DFT results

[r2SCAN+rVV10] Zr2TeSe2 (Immm): main component Vzz of the EFG tensor at Se = 0.54 ×10²¹ V/m², ηQ(Se) = 0.21